Calculated properties

## substrate-free ZrO₂ film 8 cation layers thick, cut parallel to the (010) plane of the monoclinic P21/c crystal, nothing adsorbed on either face
HSE06 on r2SCAN+rVV10 geometries results
remark: not checked against measurements; the k-mesh can miss a band edge
electron affinity (from the bulk band edge, mean of both faces): 3.59 eV

## Pca2_1 HfO₂ (111) slab in vacuum (5 cation layers), polar c direction, ε∥ = -3% (biaxial), each 42 Å² cell carrying 1 extra OH⁻ on its positive surface and 1 extra H⁺ on its negative surface
one-shot HSE06 on r2SCAN+rVV10 orbitals and geometries results
remark: not checked against measurements; sensitive to the arrangement of H; the k-mesh can miss a band edge
electron affinity (from the bulk band edge, polarization's positive face): 1.28 eV
electron affinity (from the bulk band edge, polarization's negative face): 1.24 eV

## a free-standing (110) film of 8 cation layers cut from polar orthorhombic (Pca21) Hf0.5Zr0.5O2, polar axis c, Hf and Zr in alternate planes, with 4 H2O taken up on each face per 37 Å² cell
r2SCAN+rVV10 results
remark: not checked against measurements; some molecules are loosely bound and turn easily; sensitive to the arrangement of H; the k-mesh can miss a band edge
electron affinity (from the bulk band edge, mean of both faces): 2.21 eV